{"compound": "orthorhombic Re2K4OCl10", "space_group": "Fmmm, no. 69", "method": "HSE06", "remark": "not the ground state; doubtful", "theoretical maximum bandgap in the neighbourhood of the Fermi energy [eV]": 1.167}
{"compound": "FeP4", "space_group": "C2221", "system": "(010) surface, 10.1 Å film", "method": "r2SCAN", "surface energy [J/m^2]": 1.87}
{"compound": "orthorhombic GaIn4P4Sb", "space_group": "Imm2, no. 44", "system": "(100) surface, 8.4 Å thin film", "method": "BEEF-vdW", "remark": "doubtful: it includes the strain energy of another functional's geometry", "surface energy [J/m^2]": 0.54}
{"compound": "tetragonal In2MgSiN4", "space_group": "I-42m, no. 121", "method": "PBEsol", "effective mass of electrons [mₑ]": 0.18}
{"compound": "orthorhombic CoHfSi3", "space_group": "Cmmm, no. 65", "system": "(100) surface, 3.8 Å thin film", "method": "PBEsol", "electronic density of states near the Fermi level (within about 0.2 eV) [states/eV per atom]": 0.831}
{"compound": "trigonal Cd8Se5Te3", "space_group": "P3m1, no. 156", "system": "neutral V_Te defect (site 1 of 3), supercell of 48 atoms", "method": "HSE06", "theoretical maximum bandgap in the neighbourhood of the Fermi energy [eV]": 0.884, "theoretical occupied-unoccupied gap [eV]": 0.884}
{"compound": "tetragonal GaNi4Pt4", "space_group": "I4/mmm, no. 139", "method": "HSE06", "theoretical E_g [eV]": 0.00}
{"compound": "triclinic CrRbI3", "space_group": "P-1, no. 2", "system": "neutral V_Rb defect, supercell of 30 atoms", "method": "HSE06", "theoretical maximum bandgap in the neighbourhood of the Fermi energy [eV]": 0.608, "total magnetization of the cell [μ_B]": 23, "maximum spin magnetic moment on a single atom [μ_B]": 3.683}
{"compound": "triclinic Ta3S5", "space_group": "P1, no. 1", "method": "MACE-MPA-0 (machine-learned potential)", "formation enthalpy [eV atom⁻¹]": -1.07}
{"compound": "CdZnS2", "space_group": "Pna21", "system": "(100) surface, 10.2 Å film", "method": "HISS", "CBM depth below vacuum [eV]": 3.66}
{"compound": "cubic GaPtSi", "space_group": "F-43m, no. 216", "method": "HSE06", "electronic density of states near the Fermi level (within about 0.4 eV) [states/eV per atom]": 0.286}
{"compound": "monoclinic Al4TaTi3", "space_group": "C2/m, no. 12", "system": "neutral Ti_Al defect (site 2 of 2), supercell of 32 atoms", "method": "r2SCAN", "mean outward displacement of first-shell atoms from the defect site [angstrom]": -0.011, "maximum atomic displacement in the host lattice [angstrom]": 0.039}